First-principles data

Task: estimate the HSE result for IrMnV (space group P6$_3$/mmc).
Answer: formation energy from the elements 0.31 eV atom⁻¹

Q: What does HSE give for Sr2AlNbO6 (space group Fm-3m) (+1% biaxial strain in the (001) plane)?
A: The theoretical lowest direct band-gap energy E$_{dir}$ is 4.536 eV, the E$_{strain}$ is 2.246 meV/atom and the average of the two in-plane principal stresses (tension taken as positive) is 3.264 GPa.

Q: What does HSE give for C$_4$Mo$_2$SiTi (space group P3m1)?
A: The theoretical band gap is 0.00 eV.

Task: estimate the GGA-PBEsol result for HfZrN (space group Pmn21).
Answer: lowest Γ-point phonon frequency excluding acoustic modes (imaginary reported as negative) 51.01 cm^-1, electron-phonon coupling constant λ 0.408 and mean free path of electrons at 300 K 5.828 nm

Task: estimate the PET-OMAD-S (machine-learned potential) result for HfTaW$_4$ (space group Cmmm).
Answer: lowest Γ-point phonon frequency excluding acoustic modes (imaginary reported as negative) 129.8 cm^-1

Q: What does GGA-PBEsol give for Ag$_8$NbV (space group Cmmm)?
A: The elastic Debye temperature θ$_D$ is 251.8 K.

Q: What does GGA-PBEsol give for CrMo$_3$Ru$_2$ (space group R-3m) (-1.2% (11-20) biaxial strain)?
A: The DOS near E$_F$ (about ±0.2 eV) is 0.699 states/eV per atom, the E$_{strain}$ is 6.305 meV/atom and the average of the two in-plane principal stresses (tension taken as positive) is -5.808 GPa.

Task: estimate the rVV10 result for Br$_6$Na$_2$Ru (space group R-3).
Answer: bulk modulus B 20 GPa

Q: What does r²SCAN give for ZrPtSe2Te2 (space group P3m1) (remark: doubtful: it includes the strain energy of another functional's geometry)?
A: The formation energy from the elements is -0.87 eV atom⁻¹.

Task: estimate the GGA-PBEsol result for MoTa$_2$W (space group F-43m).
Answer: bulk modulus B 256 GPa

Q: What does HSE give for AsBaCdH (space group P4/nmm) (remark: without LO-TO splitting)?
A: The highest optical phonon frequency at Γ is 793 cm^-1.

Q: What does HSEsol give for C$_2$Nb$_4$SiZn (space group P-6m2)?
A: The DOS near E$_F$ (about ±0.2 eV) is 0.321 states/eV per atom.

Q: What does DFT-LDA give for GeSi$_9$ (space group R3m)?
A: The electron band mass is 0.26 m₀.

Q: What does GGA-PBEsol give for Ba$_2$BrN$_2$ (space group C2/c) (-2.4% strain along the [100] axis, no transverse cell relaxation)?
A: The theoretical band gap is 0.00 eV.

Q: What does AM05+SOC give for Al$_3$Pt$_2$ (space group I4/mmm)?
A: The theoretical band gap is 0.00 eV.

Task: estimate the GGA-PBEsol result for Zr4V2CN5 (space group P3m1).
Answer: bulk modulus B 266 GPa